Simulation summary

Q: What does r2SCAN+D3(BJ) give for a neutral vanadium self-interstitial in VNbI6 in P-31m, no. 162 (24-atom supercell)?
A: The net spin moment of the cell is 7 μB and the largest spin moment on one atom is 2.776 μB.

Task: estimate the rVV10 result for a sheet of ordered Hf0.2Zr0.8Se2 in C2/m, no. 12 (1 monolayer).
Answer: cleavage energy 0.40 J/m²

Q: What does HSE06+D3(BJ) give for a sheet of TaGeTe4 in Cmc2_1, no. 36 (1 monolayer) (remark: doubtful)?
A: The density of states within about 0.2 eV of the Fermi level is 0.338 states/eV per atom.

Task: estimate the optB86b-vdW result for silver incorporated on the copper sublattice (site 1 of 5) in Bi3Sn3Cu5Au in P3m1, no. 156 (1 of 15 replaced).
Answer: density of states within about 0.4 eV of the Fermi level 0.397 states/eV per atom